| crystal | space group | method | result |
|---|---|---|---|
| Sr₃In₂Ga₄ | C2/m | DFT-r2SCAN | interband ε2 (0.5 eV) 23; interband ε2 (0.75 eV) 21; interband ε2 (1 eV) 15; interband ε2 (1.25 eV) 9.6; interband ε2 (1.5 eV) 17; interband ε2 (2 eV) 15 |
| CaAgBiF6 | P42nm | DFT-r2SCAN | electron mass (in the ab plane) 1.7 m_e; electron mass (along c) 8.5 m_e |